Calculated properties

Within PET-MAD-S 1.6+D3(BJ) (machine-learned potential), Al₃As₂Sb (space group Imm2, No. 44) (uniaxial strain ε = +1.6% along [100]) is found to have a V/N of 24.8 A^3/atom.

FePtNi2 (space group C2/m) was studied in MACE-MPA-0 (machine-learned potential), where its Hill shear modulus equals 79.33 GPa, its Hill-averaged Young's modulus equals 210.1 GPa, its Poisson's ratio (Hill) equals 0.324, its isotropic aggregate VP equals 5.008 km s⁻¹, its transverse elastic wave velocity in the polycrystal equals 2.554 km s⁻¹ and its θD from elastic constants equals 366.4 K.

Within WC, CrWO₆ (space group P4/mmm, No. 123) is found to have a net magnetization of 0.02 μB per atom.

Within PBE, InZn₃PAs₂ (space group P6̄m2, No. 187) is found to have a formation energy per atom of -0.06 eV/atom.

Within SevenNet-0+D3(BJ) (machine-learned potential), Lu4Ti3O12 (space group R-3) (-3% biaxial strain in the (0001) plane) is found to have a V/N of 10.8 A^3/atom.

Within vdW-DF-C09, CoIrSi₂ (space group P2₁, No. 4) (uniaxial strain ε = +1.2% along [001]) is found to have a calculated energy gap of 0.00 eV.

HfNb2TiC4 (space group R3m) was studied in LDA (remark: doubtful: it includes the strain energy of another functional's geometry), where its formation energy per atom equals -0.84 eV/atom.

VS2 (space group P63mc) (on the lattice of SnS2) was studied in rev-vdW-DF2, where its net magnetization equals 0.34 μB per atom.

Within PBE, Sn₂Hf₂PI (space group P4mm, No. 99) is found to have a Hill shear modulus of 31.33 GPa, a Hill-averaged Young's modulus of 84.13 GPa, a C11 of 139.0 GPa, a C12 of 69.06 GPa, a C13 of 50.02 GPa and a C33 of 188.4 GPa.

Within r2SCAN, MgZnO2 (space group Cm) is found to have a minimum first-shell distance around Zn of 1.965 angstrom and a first-shell Zn bond distance (max.) of 1.992 angstrom.

Within PBE, WZrFe₂O₈ (space group Amm2, No. 38) (remark: not the ground state) is found to have a max. atomic spin moment ms of 3.591 μB.

TaBaO₃ (space group Pm3̄m, No. 221) (-3% (001) biaxial strain, out-of-plane dimension fixed) was studied in WC, where its calculated energy gap equals 0.00 eV.

Fe₃MoSr₄O₁₂ (space group P4/mmm, No. 123) was studied in PBEsol, where its net magnetization equals 0.51 μB per atom.

gallite (copper gallium sulfide) was studied in PBE, where its directional harmonic mean hole mass ⟨1/mh*⟩⁻¹ equals 0.302 m_e. Experiment gives CuGaS2 (I-42d) a hole mass of 0.69 m_e (chalcopyrite).

BaSnF6 (space group R-3) was studied in PBE (remark: doubtful), where its density equals 3.326 g/cc and its lattice parameter a equals 6.333 angstrom.

A two-dimensional (2D) nanosheet of Ga₃Se₂S was studied in PBE0@PBE, where its calculated energy gap equals 3.66 eV.